First-principles data

crystal, space group, functional, result, measured
Ge3As2P, C2/m, r2SCAN+rVV10, mass per unit volume 4.83 g/cc; energy relative to the most stable decomposition products 1 meV/atom; energy of cohesion 3.68 eV atom⁻¹, -
Mn1 Pt1 Sb1, F-43m, r²SCAN, mass per unit volume 10.30 g/cc; energy relative to the most stable decomposition products -40 meV/atom; energy of cohesion 4.43 eV atom⁻¹; total density of states (TDOS) at E_F 0.30 per eV per atom, "density 10.38 g/cm³ (C1b, slowly cooled from 850 C, ordered)"
orthorhombic silicon diphosphide, Pbam, r2SCAN+rVV10, mass per unit volume 2.41 g/cc; energy relative to the most stable decomposition products 23 meV/atom; energy of cohesion 4.12 eV atom⁻¹, -
Mn3Ni, I4/mmm, r²SCAN, mass per unit volume 7.19 g/cc; energy relative to the most stable decomposition products 22 meV/atom; energy of cohesion 3.71 eV atom⁻¹; total density of states (TDOS) at E_F 0.59 per eV per atom, -
Ba1 F6 Mn1, R-3m, r2SCAN+U, mass per unit volume 4.61 g/cc; energy relative to the most stable decomposition products -200 meV/atom, "density 4.58 g/cm³ (BaGeF6 type, X-ray density)"
rock-salt tin telluride, -, r²SCAN, mass per unit volume 6.33 g/cc; energy of cohesion 3.03 eV atom⁻¹, "density 6.15 g/cm³ (solid at the melting point), cohesive energy 568 kJ/mol, or 2.94 eV per atom (heats of formation)"
Mg1 Mn1 Na2 O4, P2/c, r2SCAN+U, mass per unit volume 3.88 g/cc; energy relative to the most stable decomposition products -28 meV/atom, -
As3 Ge2 P1 Zn2, C2, r²SCAN, mass per unit volume 5.06 g/cc; energy relative to the most stable decomposition products 3 meV/atom; energy of cohesion 3.08 eV atom⁻¹, -